DFT results

1. amorphous SiO2 with one OH group per six Si atoms (Si36O75H6 model), one He atom, at one cell's bottleneck, centred 2.49 Å from the nearest atom of the undisturbed glass, closest contact He to O 2.55 Å: r2SCAN+rVV10 (remark: not checked against measurements; the glass is a bond-switching model) activation energy for permeation, from the gas phase to the top of the easiest path through the glass 0.05 eV, overall diffusion barrier along the optimal minimum-energy path (MEP) through the glass, referenced to the lowest-energy site 0.10 eV, ΔZPE (permeation barrier) 0.03 eV
2. CH3CH2CHC adsorbed on Ni/Si-terminated NiSi(111): rev-vdW-DF2 (remark: this method missed its lab check) reaction energy of formation from gaseous CH4 and gaseous H2 2.94 eV
3. Mo(110), with half a layer of O in threefold hollows (2×1), surface Mo atom (bonded to 2 O and 10 Mo, and to C of the adsorbate; 1.1 Å below the adsorbate-free surface's top heavy atom) beside reacted GaMe3 (split into C2H6Ga (on O) and CH3 (on Mo)), coverage 0.89 per nm²: r2SCAN on r2SCAN+rVV10 geometries (remark: other products may be lower) Bader charge on Mo in the ground state 0.70 e, Bader charge of Mo with the core hole (hole charge included) 0.24 e
4. one Mo atom on free-standing monolayer 1H-MoTe2 with one Mo vacancy, where it lands: r2SCAN+rVV10 (remark: this method missed its lab check) perpendicular distance from the mid-plane of the sheet 2.84 Å
5. amorphous InGaZnO4 of low density (5.53 g/cm³), In atom (bonded to 5 O; 3.26 Å from the defect) at interstitial H (charge -1; as H on metal; nearest metals In at 1.8 Å, In at 2.0 Å, In at 3.3 Å, Zn at 3.4 Å and Ga at 3.4 Å): HSE06 on r2SCAN geometries (remark: such values missed their lab check, which had only other elements; a learned potential made the glass; usually not the lowest form at this charge) C_Q(¹¹⁵In) 267 MHz
6. CoCp(CO)2 adsorbed on bare rutile SnO2(110), coverage 0.78 per nm², intact: rev-vdW-DF2//r2SCAN+rVV10 (remark: not checked against measurements; depends on the slab's thickness) E_slab+ads − E_slab − E_ads,free -1.47 eV
7. diamond cubic silicon [No. 227], In–Au complex (In_Si–Au_Si), net spin 2 μB at charge 0 and 1 μB at charge -1: r²SCAN (remark: the spin is unsure; a lower electronic state was found; such energies were too low in their lab check) vertical transition energy for radiative electron capture, initial charge state 0 0.21 eV, vertical electron photoionization energy of the defect in charge state -1 0.40 eV, Eem for hole capture at q = -1 (vertical, if radiative) 0.38 eV, vertical excitation energy from the VBM to the defect level, initial charge state 0 0.57 eV
8. the reaction CCHCHCHC* → CHCHC* + CHC* on Al-terminated Al3Ti(110): RPBE//rev-vdW-DF2 (remark: not checked against measurements) reaction energy E_rxn, non-interacting separate adsorbates 0.49 eV